{"formula": "Pt3TiSi6", "sg": "No. 156", "xc": "DFT (r2SCAN)", "ΔE_f [eV/atom]": -0.49}
{"formula": "Ga2SiS", "sg": "No. 122", "xc": "hybrid DFT (HSE06)", "ΔE_f [eV/atom]": -0.32}